Computed values

* Ni4Si (I4/m), (121) surface, no spin: r2SCAN surface energy 1.96 J/m2